{"compound": "polar o-phase (Pca21) Hf₀.₅Zr₀.₅O₂ (010) film with 6 layers of metal ions and vacuum on both sides", "system": "P ∥ c, alternating Hf/Zr planes, ε_biaxial = +3%, clean", "method": "one-shot HSE06 on r²SCAN+rVV10 orbitals and geometries", "remark": "this method missed its lab check; the k-mesh can miss a band edge", "mean bulk-based ionization potential (IP) of the top and bottom surfaces [eV]": 8.68}
{"compound": "polar o-phase (Pca21) HfO₂ (101) film with 8 layers of metal ions and vacuum on both sides", "system": "c-axis polarization, 5 H₂O added to each side of the slab, in-plane cell area 36 Å²", "method": "r²SCAN+rVV10", "remark": "the same calculation in HSE06 missed its lab check; it may have no barrier to the lower form; some molecules are loosely bound and turn easily; sensitive to the arrangement of H; only metastable; the k-mesh can miss a band edge", "bulk-referenced ionization potential of the positively polarized surface [eV]": 5.89, "ionization energy from the bulk VBM at the negative polar surface [eV]": 8.91}
{"compound": "freestanding ZrO₂ membrane with (101) faces and 5 cation layers, derived from the tetragonal P42/nmc polymorph", "system": "planes indexed using lattice constants 3.6, 3.6, 5.2 Å, after adsorption of 5 H₂O on each face of the 45 Å² cell", "method": "r²SCAN+rVV10", "remark": "not checked against measurements; some molecules are loosely bound and turn easily; sensitive to the arrangement of H; the k-mesh can miss a band edge", "IP (surface with the higher vacuum level) [eV]": 6.63, "ionization energy (IE) on the side with the lower vacuum energy [eV]": 5.43, "electron affinity Eea of the termination with the higher vacuum energy [eV]": 1.88, "electron affinity (E_vac − EC), lower-E_vac surface [eV]": 0.67, "calculated band-gap energy (counting any surface states) [eV]": 4.76}